{"formula": "MgZnSe2", "sg": "P3m1", "xc": "LDA", "orientationally averaged effective hole mass (harmonic average) [m₀]": 0.318}
{"formula": "CsNaF2", "sg": "R-3m", "case": "(0001) in-plane biaxial strain of +1.5%, no out-of-plane cell relaxation", "xc": "r²SCAN", "remark": "doubtful", "orientationally averaged effective hole mass (harmonic average) [m₀]": 2.523}
{"formula": "InGaAl2O6", "sg": "R3", "xc": "PBEsol", "remark": "doubtful", "orientationally averaged effective hole mass (harmonic average) [m₀]": 1.666}
{"formula": "SnGeS2", "sg": "R3m", "xc": "vdW-DF-cx", "orientationally averaged effective hole mass (harmonic average) [m₀]": 0.187}
{"formula": "GeSiO4", "sg": "C2", "case": "under biaxial strain of +1.6% in the (001) plane", "xc": "PBEsol", "remark": "doubtful", "orientationally averaged effective hole mass (harmonic average) [m₀]": 3.572}
{"formula": "MoSSe", "sg": "P6_3mc", "xc": "PBE+D3(BJ)", "orientationally averaged effective hole mass (harmonic average) [m₀]": 0.792}
{"formula": "GaAlP2", "sg": "R3m", "case": "uniaxial ε_[1-100] = +3%, ε⊥ = 0", "xc": "PBE", "orientationally averaged effective hole mass (harmonic average) [m₀]": 0.255, "ΔE vs. the undeformed cell [meV atom⁻¹]": 8.470, "longitudinal stress in uniaxial tension (+) or compression (−) [GPa]": 4.344}
{"formula": "Li2TaNbO6", "sg": "R-3", "xc": "PBE", "orientationally averaged effective hole mass (harmonic average) [m₀]": 1.837, "polycrystalline shear modulus in the Voigt-Reuss-Hill approximation [GPa]": 98.14, "E_Hill [GPa]": 239.2, "single-crystal elastic constant C11 [GPa]": 262.7, "single-crystal elastic constant C12 [GPa]": 49.05}